Relaxed structures from a DFT study of interstitial O at the As core of the Frank partial of vacancy type in GaAs (F-43m)

They can include metastable forms and reference structures, such as a clean host or a free molecule. Learned potentials proposed many of the starting structures, and made any amorphous part.

The defect in the dipole's cell (As308Ga308O), relaxed in r2SCAN:
617
Lattice="21.3215 -21.2769 -1.8854 20.0624 21.2769 1.9412 0 0 16.0337" pbc="T T T"
As 23.967 -11.879 0.05
Ga 26.287 -11.046 0.028
As 26.292 -8.588 0.032
Ga 28.538 -7.617 0.008
As 33.066 -7.452 0.033
Ga 7.864 -6.639 0.042
As 28.512 -5.208 0.022
Ga 24.01 -4.546 0.041
As 7.905 -4.172 0.031
Ga 30.554 -3.882 0.035
Ga 10.271 -3.613 -0.037
Ga 3.342 -2.971 0.028
As 24.104 -2.112 0.039
Ga 29.541 -1.7 0.036
Ga 26.366 -1.225 0.022
As 3.476 -0.486 0.038
As 37.703 -0.357 0.049
As 19.091 -18.345 0.092
Ga 21.473 -17.581 0.096
As 21.576 -15.119 0.074
Ga 23.934 -14.342 0.063
Ga 16.943 -14.1 0.077
As 17 -11.635 0.07
Ga 19.345 -10.948 0.065
Ga 12.431 -10.401 0.077
As 19.378 -8.498 0.062
As 12.446 -7.946 0.088
Ga 21.7 -7.755 0.052
Ga 14.813 -7.385 0.058
Ga 35.271 -6.261 0.052
As 21.709 -5.31 0.052
As 14.846 -4.954 0.059
Ga 17.192 -4.325 0.065
As 35.276 -3.735 0.05
Ga 37.633 -2.853 0.056
As 17.247 -1.906 0.087
Ga 19.562 -1.171 0.067
Ga 12.714 -0.578 0.089
Ga 14.986 2.119 0.214
O 9.668 3.344 0.573
As 12.633 1.754 0.832
Ga 9.475 7.565 1.804
As 7.353 6.157 1.933
As 14.127 7.687 1.931
As 9.525 10.028 1.88
Ga 11.682 11.336 1.914
Ga 27.458 -14.3 2.03
As 27.472 -11.795 2.038
Ga 29.683 -10.62 2.018
As 29.759 -8.158 2.032
Ga 25.151 -7.77 2.039
Ga 31.891 -6.782 2.042
As 25.152 -5.319 2.041
Ga 27.41 -4.389 2.026
As 31.887 -4.273 2.041
As 4.484 -3.853 2.035
Ga 6.868 -3.198 2.047
Ga 34.052 -2.935 2.048
As 27.728 -1.957 2.03
Ga 22.997 -1.25 2.048
As 7.121 -0.702 2.043
As 34.062 -0.307 2.041
Ga 4.769 0.289 2.033
Ga 31.872 0.993 2.03
As 22.995 1.177 2.045
Ga 25.301 1.953 2.033
As 32.154 3.476 2.021
Ga 34.537 4.032 2.024
As 25.308 4.36 2.023
As 18.56 4.524 2.045
Ga 27.651 4.927 2.02
Ga 20.844 5.303 2.027
As 34.65 6.519 2.013
As 27.729 7.36 2.005
As 20.857 7.742 1.994
Ga 30.106 7.865 2.008
Ga 23.169 8.479 1.998
Ga 16.368 8.601 1.965
As 30.126 10.321 1.999
As 23.192 10.922 1.983
As 16.32 11.039 1.952
Ga 25.531 11.602 1.989
Ga 18.623 11.871 1.965
As 25.562 14.048 1.978
As 18.637 14.325 1.956
Ga 20.975 15.101 1.966
As 21.035 17.559 1.958
As 22.626 -18.413 2.122
Ga 17.927 -17.49 2.096
As 25.108 -15.152 2.073
As 18.058 -15.011 2.082
Ga 20.418 -14.278 2.08
As 20.477 -11.814 2.068
As 13.547 -11.334 2.07
Ga 22.813 -11.047 2.056
Ga 15.898 -10.713 2.073
As 22.841 -8.589 2.053
As 15.922 -8.262 2.073
As 8.959 -7.567 2.053
Ga 18.269 -7.62 2.066
Ga 11.308 -6.959 2.062
As 18.294 -5.183 2.07
As 11.322 -4.476 2.064
Ga 20.609 -4.453 2.059
Ga 13.731 -4.105 2.064
As 20.69 -2.017 2.061
As 13.707 -1.71 2.072
Ga 16.087 -1.071 2.08
Ga 38.941 0.452 2.052
As 16.277 1.318 2.094
Ga 18.541 2.095 2.066
As 4.833 2.794 2.053
Ga 7.198 3.582 2.096
Ga 14.087 5.299 2.171
As 11.691 4.835 2.589
As 12.755 1.518 3.354
As 10.885 6.931 3.671
Ga 12.927 8.315 3.911
As 12.899 10.737 3.926
As 15.149 14.256 3.945
As 17.497 17.598 3.949
As 19.957 20.872 3.95
Ga 26.274 -11.045 4.044
As 26.282 -8.584 4.046
As 12.449 -7.934 4.043
Ga 28.512 -7.582 4.029
As 33.072 -7.464 4.045
As 28.497 -5.185 4.038
Ga 24.013 -4.548 4.048
Ga 30.552 -3.878 4.042
Ga 3.339 -2.973 4.034
Ga 29.54 -1.698 4.019
Ga 26.369 -1.23 4.045
As 3.473 -0.491 4.014
Ga 1.139 0.389 4.004
As 30.534 0.498 4.039
Ga 35.353 0.515 4.037
As 26.402 1.15 4.046
Ga 15.052 2.117 4.021
As 8.547 2.613 4.013
As 35.609 3.047 4.033
Ga 3.673 3.65 4.037
As 28.739 4.117 4.043
As 21.928 4.451 4.04
Ga 31.125 4.48 4.038
Ga 24.232 5.192 4.044
As 31.212 6.938 4.017
Ga 33.575 7.483 4.02
As 24.28 7.622 4.003
As 17.457 7.782 3.99
Ga 26.618 8.276 3.988
Ga 19.75 8.587 4.001
As 26.646 10.709 3.987
As 19.754 11.034 3.977
Ga 29.019 11.251 3.999
Ga 15.141 11.782 3.954
Ga 22.078 11.792 3.984
As 22.114 14.246 3.973
Ga 24.466 14.955 3.984
Ga 17.466 15.13 3.958
Ga 19.864 18.395 3.958
As 19.083 -18.345 4.11
Ga 21.461 -17.582 4.123
As 21.573 -15.12 4.089
Ga 23.931 -14.341 4.079
Ga 16.941 -14.105 4.083
As 23.958 -11.877 4.065
As 17 -11.639 4.075
Ga 19.345 -10.949 4.072
Ga 12.438 -10.388 4.059
As 19.379 -8.499 4.069
Ga 21.703 -7.756 4.059
Ga 14.812 -7.365 4.083
Ga 7.86 -6.643 4.061
Ga 35.273 -6.263 4.059
As 21.712 -5.311 4.06
As 14.837 -4.928 4.091
Ga 17.189 -4.322 4.075
As 7.901 -4.174 4.067
As 35.276 -3.736 4.05
Ga 37.632 -2.852 4.064
As 24.106 -2.114 4.053
As 17.248 -1.903 4.066
Ga 19.562 -1.166 4.056
Ga 12.707 -0.763 4.126
As 37.701 -0.355 4.055
Ga 8.236 0.107 4.136
As 19.574 1.264 4.096
Ga 21.871 2.018 4.052
As 15.233 4.505 4.116
Ga 17.481 5.349 4.06
Ga 10.268 -3.637 4.169
Ga 11.039 3.122 4.201
As 10.35 -1.216 4.806
Ga 28.615 1.828 4.8
Ga 9.573 7.334 5.79
As 9.599 9.881 5.833
As 7.358 6.145 5.894
As 14.007 7.525 5.938
Ga 11.686 11.317 5.929
Ga 27.498 -14.315 6.042
As 27.49 -11.807 6.035
Ga 29.717 -10.666 5.957
As 29.772 -8.188 6.005
Ga 31.889 -6.779 6.04
Ga 27.408 -4.378 6.046
As 31.886 -4.267 6.047
As 4.465 -3.855 6.043
As 27.747 -1.951 6.046
As 34.122 -0.337 6.049
Ga 4.655 0.335 6.03
Ga 31.932 0.871 6.04
Ga 25.229 1.912 6.041
As 4.94 2.818 6
As 32.151 3.412 6.03
Ga 7.376 3.594 5.997
Ga 34.521 4.023 6.035
As 25.352 4.34 6.029
Ga 27.678 5.062 6.025
As 34.647 6.511 6.026
As 27.716 7.459 6.013
As 20.87 7.734 6.001
Ga 30.11 7.885 6.015
Ga 16.262 8.515 5.982
Ga 23.179 8.481 6.005
As 30.135 10.338 6.007
As 23.194 10.921 5.991
As 16.287 10.979 5.963
Ga 25.537 11.583 5.998
Ga 18.595 11.841 5.976
As 25.563 14.035 5.99
As 18.624 14.303 5.965
Ga 20.965 15.09 5.974
As 21.03 17.551 5.965
As 22.681 -18.408 6.116
Ga 17.917 -17.488 6.107
As 25.137 -15.151 6.075
As 18.054 -15.009 6.092
Ga 20.414 -14.274 6.089
As 20.474 -11.811 6.078
As 13.537 -11.313 6.077
Ga 22.809 -11.042 6.068
Ga 15.897 -10.726 6.079
As 22.839 -8.585 6.065
As 15.924 -8.281 6.075
Ga 25.148 -7.765 6.051
As 8.976 -7.576 6.062
Ga 18.267 -7.625 6.074
Ga 11.359 -7.087 6.074
As 25.151 -5.314 6.053
As 18.291 -5.191 6.076
As 11.409 -4.659 6.078
Ga 20.605 -4.46 6.065
Ga 13.744 -4.001 6.096
Ga 6.832 -3.17 6.061
Ga 34.066 -2.951 6.055
As 20.664 -2.027 6.068
As 13.853 -1.555 6.135
Ga 22.976 -1.262 6.055
Ga 16.206 -1.03 6.087
As 6.916 -0.638 6.077
Ga 38.946 0.45 6.064
As 22.952 1.165 6.053
As 16.061 1.372 6.132
Ga 18.396 2.109 6.081
As 18.539 4.534 6.084
Ga 13.906 5.073 6.068
Ga 20.834 5.292 6.05
As 12.108 3.427 6.359
As 10.379 -1.182 7.334
Ga 28.616 1.83 7.273
As 10.716 6.861 7.845
Ga 12.841 8.202 7.934
As 12.878 10.664 7.935
Ga 26.287 -11.044 8.043
As 26.291 -8.586 8.049
Ga 28.536 -7.614 8.023
As 33.068 -7.456 8.049
As 28.51 -5.206 8.039
As 7.914 -4.171 8.045
Ga 10.277 -3.613 7.979
Ga 3.348 -2.96 8.046
Ga 26.366 -1.225 8.039
Ga 8.327 0.207 7.955
Ga 1.151 0.396 8.036
As 30.533 0.499 8.039
As 26.404 1.154 8.035
As 8.586 2.818 8.026
As 35.604 3.044 8.042
Ga 3.763 3.648 8.007
As 28.738 4.124 8.013
As 21.944 4.447 8.044
Ga 31.125 4.481 8.019
Ga 24.243 5.19 8.018
As 31.213 6.939 8.018
Ga 33.571 7.498 8.024
As 24.279 7.62 8.014
As 17.458 7.78 7.983
Ga 26.617 8.273 8.034
Ga 19.752 8.582 7.993
As 26.644 10.705 8.013
As 19.753 11.03 7.982
Ga 29.015 11.246 8.011
Ga 15.114 11.756 7.957
Ga 22.077 11.79 7.991
As 15.14 14.242 7.952
As 22.111 14.244 7.981
Ga 24.46 14.953 7.988
Ga 17.46 15.124 7.965
As 17.496 17.596 7.957
Ga 19.868 18.397 7.968
As 19.977 20.874 7.963
As 19.093 -18.343 8.107
Ga 21.478 -17.58 8.107
As 21.58 -15.117 8.089
Ga 23.94 -14.34 8.076
Ga 16.942 -14.099 8.095
As 23.968 -11.877 8.066
As 16.999 -11.634 8.087
Ga 19.344 -10.947 8.082
Ga 12.432 -10.4 8.093
As 19.378 -8.497 8.079
As 12.447 -7.945 8.104
Ga 21.7 -7.754 8.07
Ga 14.814 -7.384 8.074
Ga 7.867 -6.641 8.058
Ga 35.271 -6.264 8.068
As 21.709 -5.31 8.07
As 14.846 -4.952 8.074
Ga 24.01 -4.547 8.058
Ga 17.192 -4.325 8.082
Ga 30.553 -3.881 8.052
As 35.274 -3.737 8.067
Ga 37.631 -2.854 8.073
As 24.105 -2.113 8.056
As 17.247 -1.907 8.105
Ga 29.541 -1.699 8.053
Ga 19.563 -1.174 8.085
Ga 12.701 -0.587 8.108
As 3.487 -0.475 8.058
As 37.699 -0.358 8.068
Ga 35.351 0.513 8.063
As 19.575 1.256 8.054
Ga 21.872 2.013 8.057
Ga 10.745 4.35 8.148
As 15.118 4.524 8.115
Ga 17.397 5.349 8.079
Ga 14.96 2.12 8.232
As 12.603 1.744 8.891
Ga 9.48 7.568 9.802
As 14.103 7.659 9.941
As 9.534 10.027 9.891
Ga 11.687 11.333 9.928
Ga 27.463 -14.292 10.047
Ga 29.685 -10.619 10.027
As 29.759 -8.158 10.046
Ga 27.41 -4.388 10.044
As 4.502 -3.839 10.047
Ga 6.891 -3.171 10.046
As 27.728 -1.957 10.048
As 7.167 -0.656 10.032
Ga 4.806 0.312 10.034
Ga 31.871 0.993 10.048
Ga 25.303 1.952 10.05
As 4.965 2.814 10.028
As 32.152 3.476 10.04
Ga 7.377 3.603 10.015
Ga 34.534 4.032 10.042
As 25.311 4.359 10.043
Ga 27.654 4.927 10.039
Ga 20.843 5.303 10.04
As 7.365 6.181 9.951
As 34.649 6.519 10.03
As 27.73 7.36 10.022
As 20.857 7.742 10.009
Ga 30.107 7.863 10.024
Ga 23.169 8.48 10.013
Ga 16.349 8.585 9.98
As 30.128 10.319 10.015
As 23.193 10.923 9.999
As 16.311 11.026 9.967
Ga 25.532 11.603 10.005
Ga 18.617 11.865 9.981
As 25.565 14.05 9.994
As 18.636 14.32 9.972
Ga 20.976 15.101 9.983
As 21.04 17.561 9.976
As 22.658 -18.411 10.114
Ga 17.928 -17.49 10.11
As 25.118 -15.152 10.084
As 18.059 -15.011 10.097
Ga 20.42 -14.277 10.094
As 20.477 -11.814 10.084
As 27.474 -11.79 10.054
As 13.547 -11.334 10.087
Ga 22.814 -11.047 10.073
Ga 15.898 -10.713 10.09
As 22.841 -8.589 10.07
As 15.922 -8.262 10.089
Ga 25.151 -7.77 10.056
As 8.962 -7.571 10.067
Ga 18.269 -7.62 10.084
Ga 11.309 -6.961 10.078
Ga 31.892 -6.783 10.056
As 25.152 -5.319 10.059
As 18.294 -5.184 10.087
As 11.322 -4.477 10.082
Ga 20.609 -4.454 10.077
As 31.886 -4.274 10.057
Ga 13.731 -4.109 10.081
Ga 34.051 -2.936 10.064
As 20.691 -2.018 10.079
As 13.705 -1.713 10.089
Ga 22.998 -1.251 10.065
Ga 16.085 -1.072 10.097
As 34.06 -0.307 10.059
Ga 38.94 0.453 10.067
As 22.997 1.176 10.061
As 16.262 1.319 10.107
Ga 18.53 2.094 10.078
As 18.557 4.523 10.054
Ga 14.008 5.266 10.143
As 11.581 4.747 10.547
As 12.75 1.508 11.409
As 10.864 6.886 11.675
Ga 12.913 8.284 11.925
As 12.894 10.715 11.94
Ga 28.513 -7.584 12.045
Ga 3.343 -2.969 12.041
Ga 29.54 -1.699 12.035
As 3.481 -0.485 12.005
Ga 1.146 0.393 12.008
Ga 15.051 2.119 12.045
As 8.568 2.604 12.037
As 35.61 3.047 12.049
Ga 3.722 3.646 12.001
As 31.212 6.937 12.035
Ga 33.575 7.483 12.037
As 24.28 7.621 12.018
As 17.454 7.783 12.002
Ga 26.618 8.275 12.004
Ga 19.748 8.588 12.014
As 26.646 10.708 12.003
As 19.755 11.035 11.992
Ga 29.02 11.247 12.015
Ga 15.135 11.772 11.97
Ga 22.081 11.796 12
As 15.147 14.249 11.96
As 22.121 14.252 11.989
Ga 24.474 14.965 11.999
Ga 17.465 15.127 11.973
As 17.496 17.596 11.965
Ga 19.864 18.396 11.973
As 19.956 20.873 11.963
As 19.093 -18.345 12.117
Ga 21.476 -17.585 12.12
As 21.575 -15.122 12.101
Ga 23.932 -14.345 12.09
Ga 16.942 -14.105 12.099
As 23.96 -11.881 12.08
As 17 -11.64 12.091
Ga 26.275 -11.046 12.061
Ga 19.346 -10.95 12.089
Ga 12.437 -10.389 12.076
As 26.283 -8.585 12.063
As 19.38 -8.5 12.086
As 12.448 -7.935 12.06
Ga 21.703 -7.757 12.077
As 33.072 -7.466 12.058
Ga 14.812 -7.367 12.1
Ga 7.86 -6.648 12.07
Ga 35.273 -6.263 12.073
As 21.712 -5.312 12.078
As 28.498 -5.186 12.055
As 14.837 -4.93 12.108
Ga 24.013 -4.549 12.066
Ga 17.188 -4.322 12.092
As 7.9 -4.18 12.069
Ga 30.552 -3.879 12.058
As 35.276 -3.737 12.066
Ga 37.632 -2.852 12.079
As 24.106 -2.115 12.07
As 17.246 -1.903 12.083
Ga 19.561 -1.166 12.073
Ga 26.369 -1.231 12.063
Ga 12.703 -0.781 12.148
As 37.701 -0.355 12.07
As 30.534 0.498 12.056
Ga 35.353 0.515 12.053
As 26.402 1.149 12.063
As 19.571 1.264 12.105
Ga 21.869 2.017 12.065
As 28.739 4.117 12.062
As 15.208 4.512 12.089
As 21.925 4.451 12.054
Ga 31.124 4.48 12.056
Ga 24.23 5.192 12.06
Ga 17.463 5.351 12.055
Ga 10.265 -3.645 12.19
Ga 8.24 0.098 12.16
Ga 11.048 3.116 12.284
As 10.345 -1.226 12.83
Ga 28.615 1.827 12.818
Ga 9.57 7.334 13.79
As 9.594 9.883 13.845
Ga 7.313 3.604 13.935
As 7.354 6.146 13.918
Ga 11.686 11.315 13.941
Ga 29.714 -10.669 13.975
As 29.773 -8.191 14.021
Ga 4.638 0.313 14.036
As 4.908 2.802 14.007
As 32.152 3.411 14.048
As 25.349 4.34 14.046
Ga 27.676 5.062 14.043
As 34.648 6.511 14.043
As 14.019 7.541 13.958
As 27.715 7.458 14.029
As 20.869 7.734 14.015
Ga 30.109 7.884 14.032
Ga 16.272 8.524 13.997
Ga 23.178 8.48 14.02
As 30.134 10.337 14.024
As 23.193 10.92 14.006
As 16.291 10.986 13.979
Ga 25.536 11.582 14.013
Ga 18.599 11.845 13.992
As 25.562 14.033 14.006
As 18.627 14.306 13.98
Ga 20.968 15.092 13.988
As 21.034 17.554 13.978
As 22.662 -18.413 14.129
Ga 17.925 -17.489 14.119
As 25.128 -15.156 14.092
As 18.055 -15.01 14.107
Ga 20.415 -14.277 14.103
Ga 27.487 -14.322 14.068
As 20.475 -11.814 14.094
As 27.488 -11.813 14.052
As 13.537 -11.313 14.094
Ga 22.81 -11.045 14.084
Ga 15.897 -10.726 14.095
As 22.839 -8.587 14.081
As 15.923 -8.282 14.092
Ga 25.148 -7.766 14.068
As 8.973 -7.575 14.077
Ga 18.267 -7.626 14.091
Ga 11.357 -7.091 14.092
Ga 31.889 -6.781 14.055
As 25.152 -5.315 14.071
As 18.29 -5.191 14.093
As 11.407 -4.664 14.099
Ga 20.604 -4.46 14.082
Ga 27.409 -4.38 14.063
As 31.886 -4.268 14.063
Ga 13.742 -4.009 14.115
As 4.449 -3.871 14.055
Ga 6.814 -3.208 14.062
Ga 34.067 -2.951 14.071
As 20.663 -2.026 14.084
As 27.747 -1.952 14.063
Ga 22.974 -1.261 14.072
Ga 16.203 -1.028 14.104
As 6.88 -0.697 14.057
As 34.123 -0.338 14.066
Ga 38.949 0.45 14.075
Ga 31.932 0.871 14.057
As 22.95 1.166 14.067
As 16.074 1.375 14.146
Ga 25.227 1.912 14.057
Ga 18.404 2.111 14.093
Ga 34.522 4.022 14.052
As 18.524 4.537 14.086
Ga 13.963 5.096 14.077
Ga 20.822 5.292 14.059
As 13.851 -1.565 14.154
As 12.176 3.479 14.392
Ga 28.615 1.829 15.291
As 10.374 -1.183 15.358
As 10.737 6.971 15.859
Ga 8.238 0.072 15.969
Ga 3.73 3.645 16.021
As 28.738 4.123 16.03
Ga 31.125 4.481 16.036
Ga 24.236 5.191 16.032
As 31.212 6.939 16.035
Ga 33.571 7.497 16.041
As 24.277 7.62 16.03
As 17.464 7.783 16
Ga 12.873 8.247 15.956
Ga 19.755 8.583 16.009
As 12.887 10.693 15.954
As 26.642 10.705 16.029
As 19.754 11.03 15.998
Ga 29.013 11.247 16.027
Ga 15.125 11.771 15.975
Ga 22.076 11.787 16.007
As 22.105 14.239 15.997
As 15.144 14.252 15.969
Ga 24.452 14.942 16.003
Ga 17.464 15.13 15.981
As 17.499 17.6 15.972
Ga 19.871 18.399 15.98
As 19.982 20.876 15.97
Ga 1.144 0.39 16.05
As 30.532 0.498 16.056
Ga 35.354 0.513 16.079
As 26.402 1.154 16.052
As 19.577 1.259 16.07
Ga 21.873 2.015 16.073
As 8.154 2.643 16.072
As 35.61 3.044 16.056
As 21.935 4.449 16.057
As 15.138 4.53 16.147
Ga 17.409 5.353 16.099
Ga 26.615 8.273 16.05
Ga 10.993 4.554 16.208
